| compound | symmetry | theory | result |
|---|---|---|---|
| AgIn5Te8 | P-42m | r2SCAN | electronic permittivity by r2SCAN 9.36 |
| Zr4AsTe5 | R-3m | r2SCAN | shear modulus 18 GPa; Young's modulus 44 GPa |
| Nb3Sb2Te5 | I-43m | r2SCAN | lattice thermal conductivity in its best direction at 300 K by the Boltzmann equation in r2SCAN 9.98 W/(m K) |
| ordered ZnTe0.25Se0.75 | P-43m | r²SCAN+rVV10 | volume 23.8 Å³/atom |